Simulation summary

| crystal | space group | case | theory | remark | result |
|---|---|---|---|---|---|
| amorphous Nb2O5 | - | one He atom, at one cell's bottleneck, in a ring of 7 Nb and 7 O atoms, centred 1.98 Å from the nearest atom of the undisturbed glass, closest contact He to O 2.12 Å | r2SCAN on r2SCAN+rVV10 geometries | not checked against measurements; a learned potential made the glass | bottleneck energy of the easiest permeation path through the glass, relative to the permeant in vacuum 0.77 eV; migration energy Em (deepest site to the peak of the lowest-barrier path across the glass) 0.75 eV |
| gaseous MoCl4(OMe) | - | name: tetrachloro(methoxo)molybdenum | ωB97X-D3(BJ) | - | zero-point energy 1.305 eV |
| CH2C* → CH2* + C* on Ru(10-11) | - | - | rev-vdW-DF2 | not checked against measurements | surface reaction energy ΔE, each adsorbate in its own cell -0.44 eV |
| defect complex of an oxygen vacancy and an added hydrogen atom near the a-SiO2/a-InGaZnO4 heterointerface (model 2) | - | 5.7 Å into the a-SiO2 from interface 1 | TASK | one site in one model; shallow levels aren't counted; the passivant doesn't stay bonded at the defect; its depth differs with its charge | stable defect charge at EF − EV = 0, with EV that of a-InGaZnO4 3 e; equilibrium charge state at EF = EC in a-InGaZnO4 0.00 e |
| elementary step SiHF2* + * → SiHF* + F* on C54-TiSi2(111) with Si termination | - | - | rev-vdW-DF2 | - | r(F···Si) of the scissile bond in the transition structure 2.21 angstrom; transition-state imaginary-mode wavenumber with immobile slab atoms, sign dropped 106 1/cm; net charge on the adsorbate at the saddle point (Bader partitioning) -0.83 e; ZPE correction to Ea,fwd -0.03 eV |
| F_i in low-density a-InGaZnO4 (ρ = 4.75 g/cm³) | - | site where it relaxes to a fluoride ion in the -1 charge state, F coordinated to Ga (2.06 Å) and In (2.18 Å), Fermi level at the CBM, relative to ½F2 | r2SCAN | a learned potential made the glass; not checked against measurements; one site in one model | formation energy in charge state -1 -3.38 eV |
| cation-codoped polar orthorhombic ZrO2 containing Y (3.12% of cation sites) and Nb (3.12% of cation sites) | - | zero stress, one Zr30YNbO64 special quasirandom structure (SQS) | PBEsol | not checked against measurements | direction-averaged optical permittivity 5.54 |
| Pt3Sb | I4/mmm | r2SCAN-optimized geometry | r2SCAN + Boltzmann transport with a constant relaxation time | this method missed its lab check on Hall coefficients for a constant mean free path; so anisotropic that a polycrystal's value can lie far from the mean | low-field Hall coefficient R0 for H ∥ a at T = 295 K 21.0 ×10⁻¹⁰ m³/C; low-field ordinary Hall coefficient RH at 295 K for B ∥ c 17.6 ×10⁻¹⁰ m³/C; direction-averaged ordinary low-field Hall coefficient RH at 295 K (negative for electrons) 19.9 ×10⁻¹⁰ m³/C |
| Mo(110)-(2×1)-O (0.5 ML, threefold hollow sites) after adsorption of 7.2 Cl atoms/nm² | - | 1.12 nm² slab cell | r2SCAN+rVV10 | a rebuilt layer, which a real surface needn't reach; from a provisional projection | mean ICOHP of the intact back bonds to Mo, O before the modification (surface Mo bonded to 1 Cl of the added atoms) -2.33 eV; mean ICOHP of the intact back bonds to Mo, O after the modification (surface Mo bonded to 1 Cl of the added atoms) -2.18 eV |
| bare Ir(111) | - | surface Ir atom (bonded to 9 Ir, and to S of the adsorbate; 0.1 Å above the adsorbate-free surface's top heavy atom; one of 2 alike) beside reacted SOCl2 (split into OS (on Ir) and 2 × Cl (on Ir)), coverage 0.98 per nm² | r2SCAN+rVV10 | other products may be lower | shortest Ir–Ir bond 2.68 angstrom; longest Ir–Ir bond length 2.76 angstrom; d(Ir–S_ads) 2.29 angstrom |
| Cl on O's site in amorphous In-Ga-Zn oxide (In:Ga:Zn = 4:1:1) | - | at an O site originally bonded to Ga at 2.07 Å, In at 2.18 Å, In at 2.19 Å, In at 2.20 Å | r2SCAN | a learned potential made the glass; not checked against measurements; one site in one model | energy change on filling the oxygen vacancy from ½Cl2 (charge +2 before and +1 after, Fermi level at the conduction band edge, negative if favourable) -0.47 eV |
| gaseous GeMe(NH2)2 | - | name: diamido(methyl)germanium | r2SCAN-D4//ωB97X-D3(BJ) | not checked against measurements | vertical IE 6.96 eV; IE_ad 6.00 eV; VEA 0.46 eV; EA (adiabatic) 1.24 eV; vertical electron detachment energy of the anion 2.13 eV |